DFT results

Crystal	System	Theory	Remark	Transition-state energy relative to the gas-phase reactant [eV]
elementary step CH$_3$OH* → CH$_3$O* + H* on Cl-covered Ru(0001) with 5.9 preadsorbed Cl atoms per nm²	supercell area of 1.02 nm²	RPBE//rev-vdW-DF2	any barrier to entering the layer is left out	0.91
reaction Cu(dmap)2* → Cu(dmap)* + dmap* on Al-terminated θ-CuAl2(001) precovered with 21.9 Cu per nm²	1.83 nm² cell, dmap: 1-dimethylamino-2-propoxide	rev-vdW-DF2	this method missed its lab check on clean surfaces' barriers; the layer has a lower arrangement that the search missed; the saddle has no imaginary mode on a rigid slab; the layer rearranges into a lower form than its reference; the layer is metastable	-3.90
the reaction SiI3N(C(CH3)(NCH3))(CH3)* → SiI2N(C(CH3)(NCH3))(CH3)* + I* on Ni/Si-terminated NiSi(010) (axes b < a < c)	-	rev-vdW-DF2	this method missed its lab check	-1.74
the reaction Ir(EtCp)(CO)2* → Ir(CO)2* + (EtCp)* on Ir(111) precovered with 5.6 CO per nm²	1.61 nm² cell	optB88-vdW//rev-vdW-DF2	the same calculation in rev-vdW-DF2 missed its lab check on clean surfaces' barriers; any barrier to entering the layer is left out	-2.40